Relaxed structures from a DFT study of B on Si's site at the C core of the 90° Shockley partial in SiC (F-43m)

They can include metastable forms and reference structures, such as a clean host or a free molecule. Learned potentials proposed many of the starting structures, and made any amorphous part.

The defect in the dipole's cell (BC288Si287, charge -1), relaxed in r2SCAN:
576
Lattice="15.0888 -15.1411 0.0158 16.9147 15.1411 -0.0209 0 0 12.3218" pbc="T T T"
C 15.706 -12.927 0.015
Si 17.453 -12.288 0.015
C 12.054 -10.418 0.014
C 17.394 -10.399 0.009
Si 13.834 -9.783 0.013
C 8.446 -7.891 0.022
C 13.824 -7.885 0.008
Si 15.607 -7.256 0.007
Si 10.242 -7.247 0.008
C 15.645 -5.364 0.005
C 20.927 -5.383 0.004
Si 22.701 -4.785 0.02
Si 6.6 -4.697 0.013
Si 12.09 -4.718 0.003
Si 17.433 -4.735 0.002
C 22.75 -2.905 0.018
C 27.838 -2.911 0.013
C 6.523 -2.805 0.008
C 12.195 -2.824 0.001
Si 2.868 -2.195 0.015
Si 14.034 -2.198 0.002
C 2.607 -0.308 0.038
C 14.294 -0.314 0.002
Si 0.793 0.32 0.016
Si 6.048 0.36 0.019
C 16.278 2.212 -0.004
C 27.27 2.153 0.008
Si 18.082 2.843 -0.007
Si 29.039 2.822 0.002
Si 12.824 2.9 -0.001
C 18.153 4.734 -0.001
C 23.552 4.677 0.03
C 12.867 4.766 0.004
Si 25.36 5.311 0.016
Si 14.629 5.381 0.001
Si 19.952 5.354 0.004
C 9.34 7.242 -0.005
C 14.635 7.257 0.004
C 19.966 7.253 0.002
Si 11.104 7.857 0.017
Si 16.398 7.893 0
Si 21.757 7.886 0.008
C 11.08 9.716 0.044
C 16.359 9.779 -0.002
C 21.73 9.788 -0.002
Si 12.823 10.368 0.007
Si 18.123 10.412 -0.005
C 18.025 12.3 -0.01
Si 14.459 12.915 -0.011
Si 10.914 0.501 0.138
Si 23.555 2.747 0.067
Si 24.523 -2.319 0.165
C 25.043 -0.507 0.584
Si 8.813 0.505 1.167
C 26.575 -0.478 1.334
C 9.41 -2.733 1.45
C 20.031 -10.368 1.531
Si 16.503 -9.774 1.55
C 16.491 -7.886 1.546
C 21.776 -7.883 1.537
Si 18.261 -7.252 1.544
Si 23.547 -7.291 1.548
C 12.966 -5.355 1.548
C 18.292 -5.37 1.543
C 7.55 -5.3 1.549
Si 20.068 -4.753 1.543
Si 9.367 -4.664 1.51
Si 14.772 -4.731 1.546
C 20.15 -2.87 1.537
C 14.879 -2.837 1.547
Si 21.927 -2.271 1.548
Si 11.338 -2.152 1.527
Si 16.698 -2.204 1.538
C 22.171 -0.384 1.486
C 16.937 -0.318 1.525
Si 18.765 0.31 1.496
Si 30.124 0.312 1.543
C 3.26 2.229 1.536
C 13.647 2.221 1.54
C 18.961 2.199 1.526
C 8.449 2.319 1.466
Si 20.799 2.802 1.531
Si 4.98 2.903 1.518
Si 10.2 2.948 1.524
Si 15.426 2.852 1.539
C 15.495 4.738 1.541
C 20.847 4.709 1.542
C 10.22 4.796 1.537
Si 6.696 5.402 1.507
Si 11.989 5.384 1.543
Si 17.275 5.37 1.539
C 17.289 7.261 1.54
Si 13.746 7.88 1.545
Si 19.07 7.892 1.54
C 13.711 9.752 1.547
C 19.039 9.788 1.537
Si 15.455 10.408 1.54
Si 20.819 10.431 1.537
C 15.36 12.292 1.532
Si 17.096 12.936 1.53
C 16.865 14.824 1.531
C 13.05 -12.934 1.551
Si 14.805 -12.301 1.555
C 14.737 -10.409 1.552
Si 11.13 -9.821 1.56
C 11.13 -7.894 1.55
Si 12.928 -7.26 1.55
Si 7.547 -7.237 1.562
C 23.543 -5.446 1.556
Si 25.293 -4.828 1.621
C 3.822 -2.813 1.558
Si 26.955 -2.275 1.567
Si 5.607 -2.145 1.57
C 5.334 -0.258 1.616
C 11.756 -0.299 1.589
Si 3.474 0.343 1.567
Si 13.5 0.329 1.558
Si 26.296 2.656 1.585
C 26.252 4.635 1.552
Si 22.658 5.324 1.568
C 11.988 7.245 1.554
C 22.668 7.25 1.55
C 25.261 -2.993 1.709
C 24.388 2.095 1.656
Si 23.936 0.223 1.86
C 9.091 -0.277 2.894
Si 8.6 -2.105 3.022
C 29.193 -0.297 3.038
Si 21.348 0.267 3.013
Si 7.577 2.948 3.015
C 7.58 4.802 3.042
C 15.714 -12.926 3.093
Si 17.461 -12.288 3.095
C 12.047 -10.439 3.094
C 17.395 -10.403 3.089
Si 13.827 -9.794 3.091
Si 19.149 -9.761 3.082
C 8.444 -7.891 3.098
C 13.822 -7.893 3.088
C 19.133 -7.888 3.083
Si 15.606 -7.26 3.086
Si 20.897 -7.273 3.079
Si 10.237 -7.238 3.086
C 15.646 -5.368 3.084
C 20.905 -5.416 3.083
C 10.257 -5.305 3.072
Si 22.673 -4.842 3.088
Si 12.081 -4.706 3.088
Si 17.432 -4.736 3.082
Si 6.652 -4.64 3.095
C 22.677 -3.018 3.085
C 27.842 -2.9 3.094
C 12.165 -2.806 3.096
C 17.536 -2.848 3.079
C 6.645 -2.67 3.093
Si 2.861 -2.197 3.091
Si 14.025 -2.191 3.09
Si 19.329 -2.223 3.074
Si 29.525 -2.184 3.076
C 2.619 -0.307 3.09
C 14.297 -0.307 3.111
C 19.548 -0.335 3.054
Si 0.811 0.322 3.075
Si 10.864 0.347 3.091
Si 16.106 0.324 3.084
B 27.47 0.322 3.118
C 27.269 2.046 3.089
C 11.015 2.238 3.059
C 16.285 2.213 3.076
C 21.66 2.156 3.094
C 5.822 2.351 3.07
Si 18.088 2.841 3.071
Si 29.013 2.781 3.069
Si 12.79 2.856 3.075
C 12.846 4.736 3.082
C 18.159 4.736 3.077
C 23.548 4.677 3.127
Si 25.36 5.312 3.087
Si 9.343 5.402 3.072
Si 14.618 5.367 3.08
Si 19.958 5.357 3.081
C 14.628 7.247 3.083
C 9.339 7.254 3.08
C 19.977 7.264 3.08
Si 11.107 7.854 3.099
Si 16.394 7.887 3.08
Si 21.772 7.903 3.085
C 11.091 9.703 3.125
C 16.357 9.774 3.077
C 21.762 9.828 3.077
Si 12.824 10.374 3.09
Si 18.12 10.41 3.075
C 18.022 12.297 3.067
Si 6.011 0.5 3.217
Si 23.543 2.749 3.183
Si 24.363 -2.342 3.255
C 23.852 -0.513 3.717
Si 8.104 0.51 4.251
C 22.313 -0.501 4.399
C 26.794 -0.318 4.463
C 8.438 2.32 4.55
C 13.044 -12.937 4.633
Si 14.804 -12.304 4.633
C 14.736 -10.41 4.632
C 20.03 -10.363 4.631
Si 11.15 -9.792 4.629
Si 16.502 -9.776 4.629
C 11.141 -7.877 4.625
C 16.489 -7.888 4.627
C 21.78 -7.878 4.62
Si 12.935 -7.253 4.626
Si 18.259 -7.255 4.622
Si 23.55 -7.278 4.635
Si 7.546 -7.238 4.637
C 12.972 -5.354 4.623
C 18.289 -5.376 4.623
C 23.549 -5.423 4.641
C 7.55 -5.303 4.634
Si 20.063 -4.765 4.621
Si 9.365 -4.666 4.624
Si 14.775 -4.731 4.624
C 20.138 -2.892 4.618
C 3.805 -2.832 4.625
C 14.886 -2.841 4.623
C 9.402 -2.735 4.62
Si 21.913 -2.327 4.606
Si 16.7 -2.204 4.619
Si 26.97 -2.223 4.602
Si 5.572 -2.146 4.63
C 16.939 -0.318 4.619
Si 3.414 0.334 4.649
Si 13.437 0.341 4.646
Si 18.745 0.315 4.6
Si 30.131 0.309 4.564
C 3.254 2.229 4.625
C 13.636 2.222 4.62
C 18.949 2.205 4.615
Si 15.423 2.848 4.615
Si 20.779 2.818 4.618
Si 26.361 2.777 4.622
Si 4.977 2.909 4.622
Si 10.194 2.902 4.598
C 15.493 4.736 4.62
C 20.84 4.72 4.626
C 26.285 4.697 4.621
C 10.216 4.768 4.608
Si 22.652 5.336 4.647
Si 6.699 5.402 4.593
Si 11.983 5.374 4.624
Si 17.275 5.367 4.618
C 11.986 7.238 4.636
C 17.288 7.257 4.619
C 22.665 7.257 4.631
Si 13.746 7.875 4.624
Si 19.069 7.887 4.62
C 13.714 9.746 4.623
C 19.035 9.781 4.614
Si 15.456 10.407 4.613
Si 20.813 10.421 4.615
C 15.362 12.294 4.6
Si 17.101 12.936 4.603
C 16.883 14.826 4.588
Si 25.308 -4.81 4.677
C 25.289 -2.958 4.729
Si 11.295 -2.155 4.651
C 5.161 -0.283 4.684
C 11.575 -0.269 4.694
C 24.562 2.141 4.734
Si 25.033 0.263 4.905
C 7.824 -0.284 5.962
Si 21.521 0.259 6.04
Si 19.34 -2.22 6.15
Si 8.318 -2.139 6.094
C 19.636 -0.338 6.099
C 29.366 -0.335 6.135
Si 27.571 0.267 6.056
C 21.692 2.157 6.134
C 5.874 2.256 6.146
Si 7.587 2.935 6.102
C 7.579 4.79 6.128
Si 9.345 5.39 6.146
C 18.027 12.3 6.148
Si 14.467 12.916 6.143
C 15.71 -12.926 6.175
Si 17.456 -12.286 6.175
C 12.057 -10.414 6.175
C 17.396 -10.398 6.17
Si 13.836 -9.78 6.173
Si 19.147 -9.743 6.163
C 8.445 -7.886 6.178
C 13.825 -7.883 6.169
C 19.138 -7.869 6.163
Si 15.608 -7.255 6.167
Si 20.908 -7.253 6.16
Si 10.242 -7.245 6.165
C 15.646 -5.363 6.166
C 20.93 -5.38 6.164
C 10.272 -5.329 6.152
Si 22.704 -4.782 6.179
Si 6.6 -4.697 6.173
Si 12.09 -4.717 6.163
Si 17.434 -4.734 6.163
C 22.758 -2.899 6.179
C 27.842 -2.905 6.156
C 6.524 -2.805 6.169
C 12.195 -2.824 6.161
C 17.54 -2.845 6.16
Si 2.87 -2.195 6.174
Si 14.034 -2.197 6.163
C 2.613 -0.308 6.196
C 14.294 -0.313 6.163
Si 0.803 0.321 6.167
Si 16.094 0.324 6.151
Si 6.048 0.361 6.18
C 16.278 2.212 6.157
C 27.273 2.161 6.175
C 11.071 2.346 6.153
Si 23.554 2.75 6.217
Si 18.081 2.844 6.153
Si 29.045 2.827 6.158
Si 12.824 2.9 6.159
C 18.153 4.735 6.16
C 23.552 4.679 6.188
C 12.867 4.766 6.164
Si 25.358 5.32 6.163
Si 14.629 5.382 6.162
Si 19.952 5.355 6.164
C 9.341 7.244 6.156
C 14.635 7.258 6.164
C 19.966 7.253 6.163
Si 11.104 7.859 6.177
Si 16.399 7.893 6.159
Si 21.757 7.886 6.168
C 11.081 9.72 6.203
C 16.36 9.778 6.155
C 21.73 9.789 6.159
Si 12.826 10.37 6.159
Si 18.124 10.412 6.154
Si 24.532 -2.315 6.317
Si 10.914 0.501 6.299
C 25.068 -0.495 6.735
Si 8.812 0.505 7.327
C 26.599 -0.489 7.46
C 9.41 -2.733 7.611
C 22.176 -0.382 7.641
C 8.449 2.319 7.627
C 13.054 -12.933 7.714
Si 14.813 -12.297 7.715
C 14.74 -10.405 7.712
C 20.031 -10.367 7.692
Si 11.133 -9.807 7.715
Si 16.506 -9.772 7.71
C 11.131 -7.886 7.71
C 16.493 -7.884 7.707
C 21.777 -7.882 7.697
Si 12.93 -7.255 7.71
Si 18.263 -7.251 7.705
Si 23.548 -7.291 7.709
Si 7.547 -7.235 7.721
C 12.967 -5.352 7.709
C 18.294 -5.369 7.703
C 23.544 -5.444 7.716
C 7.55 -5.299 7.71
Si 20.07 -4.752 7.704
Si 9.368 -4.663 7.67
Si 14.773 -4.73 7.707
C 20.153 -2.869 7.697
C 3.823 -2.813 7.719
C 14.88 -2.836 7.708
Si 21.93 -2.271 7.708
Si 26.968 -2.322 7.706
Si 11.338 -2.152 7.688
Si 16.698 -2.204 7.699
Si 5.608 -2.145 7.731
C 11.756 -0.299 7.75
C 16.937 -0.317 7.685
Si 3.476 0.343 7.728
Si 13.5 0.329 7.719
Si 18.765 0.311 7.656
Si 30.17 0.313 7.677
C 3.261 2.229 7.697
C 13.647 2.221 7.701
C 18.961 2.2 7.687
Si 26.277 2.724 7.713
Si 20.799 2.803 7.691
Si 4.981 2.903 7.679
Si 10.2 2.948 7.685
Si 15.426 2.852 7.7
C 15.495 4.739 7.702
C 20.848 4.709 7.702
C 26.246 4.666 7.702
C 10.22 4.796 7.698
Si 22.659 5.325 7.727
Si 6.697 5.403 7.668
Si 11.989 5.385 7.703
Si 17.275 5.37 7.7
C 11.988 7.246 7.714
C 17.289 7.261 7.701
C 22.668 7.251 7.711
Si 13.746 7.88 7.705
Si 19.071 7.892 7.701
C 13.711 9.755 7.705
C 19.039 9.788 7.698
Si 15.459 10.401 7.697
Si 20.819 10.431 7.698
C 15.368 12.283 7.687
Si 17.105 12.932 7.687
C 16.887 14.823 7.685
Si 25.293 -4.831 7.781
C 5.335 -0.258 7.777
C 24.388 2.107 7.812
C 25.264 -2.989 7.867
Si 23.932 0.23 8.008
C 9.091 -0.277 9.055
Si 27.4 0.264 9.124
C 17.396 -10.402 9.25
Si 19.149 -9.761 9.243
C 13.824 -7.887 9.249
C 19.133 -7.888 9.243
Si 15.608 -7.257 9.247
Si 20.896 -7.274 9.24
Si 10.238 -7.234 9.247
C 15.647 -5.366 9.245
C 20.905 -5.417 9.244
C 10.257 -5.303 9.233
Si 22.672 -4.844 9.25
Si 12.081 -4.705 9.249
Si 17.433 -4.735 9.243
C 22.678 -3.02 9.245
C 17.537 -2.847 9.239
Si 19.329 -2.223 9.235
Si 8.6 -2.105 9.184
C 19.55 -0.335 9.213
C 29.278 -0.334 9.177
Si 0.817 0.322 9.238
Si 16.106 0.325 9.245
Si 21.348 0.268 9.173
C 11.015 2.238 9.22
C 16.286 2.213 9.237
C 27.245 2.164 9.229
C 5.822 2.351 9.231
Si 18.089 2.842 9.232
Si 29.032 2.816 9.227
Si 7.577 2.947 9.176
Si 12.789 2.857 9.236
C 12.846 4.737 9.243
C 18.159 4.736 9.238
C 7.58 4.801 9.203
Si 9.342 5.401 9.233
Si 14.618 5.367 9.241
Si 19.959 5.358 9.243
C 14.627 7.248 9.244
C 9.338 7.253 9.241
C 19.977 7.264 9.241
Si 16.394 7.886 9.241
Si 21.773 7.903 9.247
C 16.357 9.772 9.238
C 21.762 9.828 9.238
Si 18.121 10.409 9.236
C 18.023 12.297 9.229
Si 14.461 12.92 9.219
C 15.715 -12.926 9.255
Si 17.462 -12.288 9.257
C 12.052 -10.422 9.253
Si 13.834 -9.785 9.251
C 8.444 -7.886 9.259
Si 6.652 -4.64 9.257
C 27.845 -2.899 9.261
C 12.165 -2.805 9.257
C 6.645 -2.67 9.255
Si 2.863 -2.198 9.253
Si 14.025 -2.191 9.251
C 2.621 -0.307 9.253
C 14.297 -0.307 9.271
Si 10.864 0.347 9.252
C 21.66 2.156 9.254
Si 23.54 2.752 9.344
C 23.548 4.679 9.289
Si 25.356 5.323 9.251
Si 11.107 7.852 9.26
C 11.089 9.702 9.286
Si 12.825 10.366 9.253
Si 24.362 -2.346 9.421
Si 6.01 0.5 9.38
C 23.85 -0.513 9.874
Si 8.104 0.51 10.413
C 22.309 -0.503 10.557
C 26.735 -0.376 10.708
Si 30.14 0.308 10.745
C 8.438 2.32 10.711
C 13.037 -12.938 10.789
Si 14.804 -12.304 10.794
C 14.734 -10.41 10.792
C 20.029 -10.364 10.792
Si 11.15 -9.786 10.795
Si 16.502 -9.776 10.79
C 11.141 -7.875 10.786
C 16.489 -7.888 10.788
C 21.778 -7.881 10.781
Si 12.935 -7.251 10.788
Si 18.259 -7.256 10.784
Si 23.547 -7.282 10.797
Si 7.547 -7.239 10.802
C 12.972 -5.353 10.784
C 18.288 -5.376 10.784
C 23.544 -5.429 10.803
C 7.55 -5.304 10.797
Si 20.062 -4.767 10.782
Si 25.301 -4.822 10.842
Si 9.365 -4.666 10.786
Si 14.776 -4.731 10.785
C 20.137 -2.893 10.778
C 3.804 -2.832 10.788
C 14.886 -2.841 10.784
C 9.402 -2.735 10.782
Si 21.911 -2.329 10.768
Si 26.959 -2.263 10.798
Si 11.295 -2.154 10.812
Si 16.7 -2.204 10.78
Si 5.572 -2.146 10.792
C 5.159 -0.283 10.847
C 16.94 -0.318 10.78
Si 3.412 0.334 10.813
Si 13.437 0.341 10.808
Si 18.746 0.315 10.761
C 3.253 2.228 10.787
C 13.636 2.222 10.78
C 18.95 2.205 10.776
Si 15.423 2.849 10.776
Si 20.78 2.817 10.78
Si 26.343 2.798 10.807
Si 4.976 2.908 10.783
Si 10.193 2.902 10.759
C 15.492 4.736 10.78
C 20.841 4.719 10.787
C 26.281 4.707 10.786
C 10.215 4.767 10.769
Si 22.652 5.336 10.812
Si 6.698 5.4 10.754
Si 11.983 5.373 10.785
Si 17.275 5.367 10.779
C 11.986 7.237 10.797
C 17.288 7.258 10.781
C 22.666 7.256 10.793
Si 13.745 7.873 10.787
Si 19.069 7.887 10.781
C 13.712 9.745 10.788
C 19.035 9.781 10.776
Si 15.457 10.402 10.778
Si 20.813 10.421 10.777
C 15.365 12.289 10.767
Si 17.103 12.934 10.767
C 16.883 14.825 10.751
C 25.277 -2.974 10.895
C 11.575 -0.269 10.855
C 24.558 2.138 10.898
Si 24.989 0.249 11.109
C 7.824 -0.285 12.123
Si 21.52 0.257 12.206
Si 19.146 -9.744 12.325
C 19.137 -7.871 12.324
Si 20.906 -7.255 12.322
C 10.272 -5.331 12.314
C 17.539 -2.845 12.321
Si 19.34 -2.221 12.311
Si 8.318 -2.139 12.256
C 19.635 -0.339 12.26
C 29.35 -0.337 12.298
Si 16.095 0.323 12.311
Si 27.546 0.254 12.285
C 21.693 2.156 12.297
C 5.873 2.256 12.307
C 11.071 2.346 12.314
Si 7.587 2.934 12.263
C 7.579 4.789 12.289
Si 9.344 5.388 12.308
